A surface Rh atom (bonded to H and 9 Rh, and to Si of the adsorbate; 0.1 Å above the adsorbate-free surface's top heavy atom) beside reacted SiH2 (split into SiH (on Rh) and H (on Rh)) on bare Rh(111) (coverage 1.01 per nm²) was studied in r2SCAN ΔSCF on r2SCAN+rVV10 geometries (remark: its lab check passed, but had no case like this; other products may be lower), where its Rh 3d5/2 core-level binding energy (CLBE, Fermi-level reference, aligned to one measured peak) equals 307.02 eV, its XPS chemical shift of Rh 3d5/2 from the substrate component equals -0.20 eV, its initial-state Rh 3d5/2 chemical shift referenced to the substrate signal equals -0.43 eV and its final-state component of the Rh 3d5/2 CLS (referenced to the substrate line) equals 0.23 eV.